At the DFT (PBEsol) level, trigonal Al3NAsSb (P3m1, trigonal) (remark: doubtful: the cell is unstable against strain in DFT) shows a C44 of 22.19 GPa, a Poisson's ratio from the Hill-averaged bulk and shear moduli of 0.353, a calculated Vickers hardness (empirical relation) of 3.304 GPa, a longitudinal acoustic velocity (polycrystalline average) of 4.867 km/s, a shear sound speed (polycrystalline) of 2.318 km/s and a Debye temperature from elastic constants of 286.8 K.

At the PBE+D3(BJ) level, trigonal SnPtS2Se2 (P3m1, trigonal) shows a C44 of 13.89 GPa and a Poisson's ratio from the Hill-averaged bulk and shear moduli of 0.251.

At the MACE-MPA-0 (machine-learned potential) level, trigonal hafnium tungsten molybdenum nitride HfWMo2N4 (P3m1, trigonal) shows a C44 of 163.5 GPa, a Poisson's ratio from the Hill-averaged bulk and shear moduli of 0.297, a longitudinal acoustic velocity (polycrystalline average) of 6.795 km/s, a shear sound speed (polycrystalline) of 3.649 km/s and a Debye temperature from elastic constants of 553.0 K.

According to MACE-MPA-0 (machine-learned potential), tetragonal barium strontium ruthenium oxide BaSrRu2O6 (P4/mmm, tetragonal) has a C44 of 67.39 GPa, a Poisson's ratio from the Hill-averaged bulk and shear moduli of 0.340, a longitudinal acoustic velocity (polycrystalline average) of 6.034 km/s, a shear sound speed (polycrystalline) of 2.970 km/s and a Debye temperature from elastic constants of 422.2 K.